First-principles data

| crystal | system | method | electron work function [eV] |
|---|---|---|---|
| SnSeTe | sheet | PBE | 5.21 |